First-principles data

transition-state theory on HSE06-D3(BJ)//r2SCAN+rVV10 gives the reaction HfCl4 → HfCl3* + Cl* at a full inhibitor layer of pinacolborane (bound by HBpin + H* → BC6H12O2* + H2; 3.3 per nm²), less one molecule per cell, on amorphous HfO2 with 6.7 OH per 100 Å² of surface (1.19 nm² periodic slab, gas held at 10 Pa) (remark: not checked against measurements; from a constrained structure, not a true saddle; one patch of a glass that a learned potential made; the product can fall back, so it assumes a further step that takes 1 s; the top may be a constrained point on the way into the layer; with estimated vibrations) a log10 of the net rate per site in s⁻¹, ignoring competing reactions (150 °C) of 2.7, a log10 of the net rate per site in s⁻¹, ignoring competing reactions (250 °C) of -0.4 and a log10 of the net rate per site in s⁻¹, ignoring competing reactions (350 °C) of -2.4.

transition-state theory on rev-vdW-DF2//r2SCAN+rVV10 gives the reaction Hf(MeCp)2Me2 → Hf(MeCp)2Me* + Me* (Hf(MeCp)2Me2 = dimethylbis(methylcyclopentadienyl)hafnium) on bare (100) face of TiN (1.78 nm² periodic slab, gas held at 10 Pa) (remark: this method missed its lab check on sticking probabilities; from a constrained structure, not a true saddle; its electronic state is in doubt; with estimated vibrations) a log10 of the rate constant of the reaction from the adsorbed state in s⁻¹ (250 °C) of 0.4.

transition-state theory on r2SCAN+rVV10 gives the reaction O-H* + RuO4 → O-RuO3(OH)* at a full inhibitor layer of (dimethylamino)dimethyl(octyl)silane (bound by SiMe2(nOct)(NMe2) + H* → SiC10H23* + C2H7N; 2.8 per nm²), less one molecule per cell, on amorphous SiO2 with 4.1 OH per nm² (1.45 nm² cell, gas at 10 Pa) (remark: not checked against measurements; an unconfirmed saddle; one patch of a glass that a learned potential made; the reference layer relaxed to a lower form; the slab has a lower form; with estimated vibrations) a log10 of the prefactor of the reaction from the adsorbed state in s⁻¹ (250 °C) of 11.2 and a log10 of the rate constant of the reaction from the adsorbed state in s⁻¹ (250 °C) of 0.8.

rev-vdW-DF2//r2SCAN+rVV10 predicts that the reaction MoO2(acac)2 → MoO(acac)2* + O* (MoO2(acac)2 = bis(acetylacetonato)dioxomolybdenum) at a full inhibitor layer of butanethiol (bound by BuSH → C4H9S* + ½ H2; 6.1 per nm²), less one molecule per cell, on clean W(110) surface (slab cell with a surface area of 1.48 nm²) (remark: not checked against measurements; the inhibitors move aside, over an unknown barrier; the reference layer relaxed to a lower form; the top may be a constrained point on the way into the layer) has a transition-state energy (relative to the separated reactants) of 2.74 eV and a shift of the transition-state energy by the inhibitor (inhibited less uninhibited surface, each at its best site) of 8.24 eV.